r2SCAN+U gives orthorhombic TiGeMoO6 (space group Pmn21) an energy of formation of -2.39 eV per atom. r2SCAN+U+rVV10 gives Cs3YAl2V8Si14O46 (space group P1) (remark: the magnetic order is undecided) a largest atomic moment of 1.60 μB, a magnetisation of 0.04 T and a lead of parallel spins over the best other order of -11 meV per magnetic atom.